trigonal Cl2GeNd2 (P-3m1) by r²SCAN+rVV10 → splitting of the top two valence bands 0.00 eV
tetragonal C24H24BN (I-42m) by r²SCAN+rVV10 → splitting of the top two valence bands 0.00 eV